Computed values

Task: estimate the PBEsol result for Mg6Bi2N (Fm-3m).
Answer: mean atomic volume 20.3 A^3/atom

Task: estimate the EAM (force field) result for Ag3Pd (Pm-3m, no. 221) (on the lattice of Ag3Cu) (remark: without LO-TO splitting).
Answer: highest phonon wavenumber at q = 0 (without LO–TO splitting) 194 cm⁻¹

Q: What does TASK give for BeCd3S4 (P-43m, no. 215) (+0.5% biaxial strain in the (001) plane)?
A: The theoretical Eg^dir is 3.167 eV.

Task: estimate the r²SCAN+D3(BJ) result for Sc3VO4Br4 (Fmm2).
Answer: mean atomic volume 19.6 A^3/atom